DFT results

crystal & symmetry & functional & atomic volume [Å³ per atom] \\
\hline
Cd3AgCa4 & R-3m, #166 & r2SCAN & 27 \\